Computed values

## CaRu2GaP (I4mm)
r2SCAN results
perceptual lightness L*: 73
CIE 1976 a* coordinate: -4
CIELAB yellow-blue coordinate b*: 3
metric chroma C*_ab: 5